Task: estimate the DFT-PBEsol result for InPO4 in #82.
Answer: electron effective mass 0.61 m₀

Q: What does PBEsol+SOC give for FrCsAgScCl6 in #216 (remark: doubtful)?
A: The electron effective mass is 6.25 m₀.

Task: estimate the HISS result for Sr4CdHgAs4 in #8.
Answer: electron effective mass 0.12 m₀

Task: estimate the PBEsol+D3 result for K4AuI2Cl in #10 (remark: doubtful).
Answer: electron effective mass 0.66 m₀